Simulation summary

| Formula | Space group | System | Theory | Remark | Result |
|---|---|---|---|---|---|
| gaseous CuS | - | name: copper monosulfide | ωB97M-V//ωB97X-D3(BJ) | - | change in the cation's energy on relaxing from the neutral's geometry 0.01 eV; change in the anion's energy on relaxing from the neutral's geometry -0.02 eV |
| Ru | P63/mmc | free-standing 0.99 nm diameter [0001] nanowire, 24 atoms per repeat | PBEsol on rescaled r2SCAN geometries | this method missed its lab check on elements' work functions | work function 4.59 eV |
| aqueous-phase scission of the germanium–tin bond in GeF3-SnH3 (a molecular model for GeSn) by HF | - | microsolvated by 3 extra waters, 1 mol/L etchant, associative route | ωB97M-V/C-PCM//B3LYP-D4 | this method missed its lab check; in ωB97M-V/SMD it lies below a neighboring minimum, so is no barrier from that side | Gibbs energy of the fourth transition state relative to the separated reactants (H transfer, 25 °C) 175.7 kJ/mol; Gibbs energy of the fifth transition state relative to the separated reactants (H transfer, 25 °C) 163.7 kJ/mol |
| amorphous HfO2 surface with an OH density of 6.7 nm⁻² | - | reaction C3H7O* + H* → iPrOH at a full inhibitor layer of isopropanol (bound by iPrOH + OH* → C3H7O* + H2O; 5.0 per nm²), simulation cell cross-section 1.19 nm² | rev-vdW-DF2//r2SCAN+rVV10 | r2SCAN+rVV10 missed its lab check on layers' densities and losses; one patch of a glass that a learned potential made | activation barrier 0.46 eV; reaction energy (to the adsorbed products) 0.10 eV; reaction energy (to the separated products) 0.93 eV; desorption energy of the gaseous product 0.83 eV |
| Ti adatom on Al-terminated L10 TiAl(111) | - | without reconstruction, thermodynamically most stable termination | DFT-PBEsol | not checked against measurements; uses lower magnetic states in which it wasn't relaxed; this ideal face wouldn't be stable in equilibrium | effective formation energy (against the bulk, stoichiometric crystal at 300 °C) -0.03 eV |
| isolated system of one neutral zirconium atom and one neutral cesium atom | - | state: lowest found, energy reference: free atoms | scalar-relativistic PBE0 | not checked against measurements | interaction energy (2.4 Å apart) 0.823 eV; interaction energy (2.6 Å apart) 0.068 eV; interaction energy (2.8 Å apart) -0.322 eV; interaction energy (3 Å apart) -0.563 eV |
| the gas-phase dissociative ionization e⁻ + GaH2(NMe3) → GaH(NMe3)⁺ + H + 2 e⁻ | - | - | CCSD(T)//ωB97X-D3(BJ) | not checked against measurements | thermochemical threshold energy at 0 K 8.72 eV |
| [Ga(H2O)6]³⁺(aq) + C2H7NO(aq) ⇌ [Ga(C2H7NO)(H2O)4]³⁺(aq) + 2 H2O | - | ligand, in any protonation state: ethanolamine | PBE0-D3(BJ)/SMD//B3LYP-D4 with no outer waters | the same calculation in ωB97M-V/SMD missed its lab check; the method's mean absolute error on like measurements is 8.8 log units | log10 of the binding constant at 25 °C 10.4 |
| interstitial H in amorphous Ga-Zn-O with an Ga/Zn atomic ratio of 1/1 | - | simulation cell of 162 atoms, sample ID 5, Fermi level at the conduction band bottom, energies vs. ½H2 | HSE06 (relaxed in HSE06) | a learned potential made the glass; the activation energy is too high, to judge by measurements | lowest formation energy plus long-range migration barrier (charge +1) 0.91 eV |
| a-InGaO (In:Ga = 1:5) | - | O atom (bonded to 1 In and 2 Ga at 1.84 to 2.19 Å), sample 1, generated by quenching, no defect introduced | LAK on r2SCAN geometries | such values missed their lab check; a learned potential made the glass | quadrupole coupling C_Q of ¹⁷O 4.54 MHz |
| antipolar Pbca-Hf0.5Zr0.5O2 with 12.5% of the host cations replaced by erbium and 3.12% of the oxygen sites left vacant to compensate | - | cell and ions relaxed to zero stress, single Hf14Zr14Er4O62 SQS cell | r2SCAN+rVV10 | not checked against measurements | energy relative to the polar Pca21 phase -2.3 meV per formula unit |
| unsupported 8-cation-layer (011) slab cleaved from ferroelectric o-ZrO2 (Pca21) | - | c-axis polarization, 38 Å² cell, 2 H2O added to each surface, 1 H⁺ relocated from the positively poled to the negatively poled surface | one-shot HSE06 on r2SCAN+rVV10 orbitals and geometries | this method missed its lab check; sensitive to the arrangement of H; the k-mesh can miss a band edge | ionisation energy (from the bulk band edge, polarization's positive face) 8.05 eV; ionisation energy (from the bulk band edge, polarization's negative face) 6.92 eV |
| Si | Fd-3m | interstitial Cl at the 30° Shockley partial, Burgers vector 1/6⟨112⟩, line along ⟨110⟩, glide plane (111), core structure: glide set, with its core atoms paired along the line, one defect per 15.4 Å of line | DFT (r2SCAN) | - | distance from Cl to its nearest atom (at the core, charge -1) 2.56 Å; Löwdin charge of Cl (at the core, charge -1) -0.33 e; distance of its best site from the core's centre (charge -1) 0.1 Å; excess Voronoi volume of its best site in the clean core (charge -1) 3.2 % |
| free-standing slab model of the anatase (I41/amd) TiO2 (100) surface containing 8 cation layers | - | 2×1 in-plane cell, uptake of 10 H2O per face per 72 Å² | PBEsol on r2SCAN+rVV10 geometries | not checked against measurements; some molecules are loosely bound and turn easily; sensitive to the arrangement of H | magnitude of the difference between its faces' vacuum levels 0.00 eV |
| clean Si(001)-(2×1) | - | neutral As atom on Si's site, periodic surface cell, 2.36 nm² | RPBE//r2SCAN+rVV10 | r2SCAN+rVV10 missed its lab check | segregation energy from the ninth atomic layer to the sixth atomic layer (negative if favourable) -0.12 eV |
| amorphous HfO2 on amorphous Al2O3 | - | O atom (bonded to 1 Al at 1.80 Å and 2 Hf at 2.00 to 2.28 Å; 4.4 Å from the defect's centre; 1.4 Å into the amorphous HfO2 from the interface) at an O vacancy (charge +2; 1.0 Å into the amorphous Al2O3 from the interface) in a stack | HSE06 ΔSCF | atoms' shifts narrowly missed their lab check; one small model of the interface; includes a wider rearrangement of the stack | core-level O 1s binding-energy shift (relative to the same atom without the defect) 0.40 eV |